Computed values

DFT (PBEsol) gives a two-dimensional crystal of ReSSe a DOS near EF (about ±0.2 eV) of 0.537 states/eV per atom and an average in-plane Young's modulus of the sheet of 132.1 N/m.
PBE+U predicts that orthorhombic Tl2NiAlF7 (space group Imma) has a volume of 15 Å³ per atom.